First-principles data

At the PBEsol level, a (010)-oriented surface of Co2Pd4Si3 (Amm2) (thickness t = 20.6 Å) shows a surface energy of 2.2 J/m2.

According to LDA, the (001) surface of InGaBi2 (P-4m2) (9.5 Å film) (remark: doubtful: the k-mesh, or the interpolation on it, may be too coarse) has a WF of 4.6 eV.

At the PBE+D3(BJ) level, a Ga-for-Zn substitution in BeO2Zn (Pmn21) (ε_biaxial = -2%, strain plane (001) in the ordered-cell basis, Ga doping level 12.5%) shows a theoretical largest eigenvalue gap in the neighborhood of the Fermi level of 2.224 eV and a theoretical electronic gap between occupied and empty levels of 0.000 eV.

At the r2SCAN+D3(BJ) level, a (100) slab of Hf2Pd (thickness of about 8 Å, with substitution of the outermost Pd by Au) shows a N(E) within ~0.2 eV of EF of 0.836 states/eV per atom.

At the PBEsol level, ordered Sn0.2Si0.8C (P3m1) shows a theoretical largest eigenvalue gap in the neighborhood of the Fermi level of 0.849 eV and a theoretical electronic gap between occupied and empty levels of 0.849 eV.

According to PBEsol, Sn2GeSeTe2 (P3m1) has an enthalpy of formation of -0.3 eV per atom.

At the PBEsol level, NbRu3Al2 (Cmmm) shows a N(E) within ~0.4 eV of EF of 0.395 states/eV per atom.

According to MACE-MPA-0 (machine-learned potential), a neutral P vacancy (site 3 of 8) in In3GaP4 (P3m1) (48-atom cell, from the pure elements) has an energy of formation of 2.7 eV.